Computed values

1. wurtzite GaAs in P63mc, (10-10) surface, 6.9 Å film: rSCAN (remark: doubtful: it includes the strain energy of another functional's geometry) γ_surf 0.60 J m-2; vs observed: GaAs (F-43m): surface energy = 0.76 J/m² (single crystal, (110) face, double cantilever beam)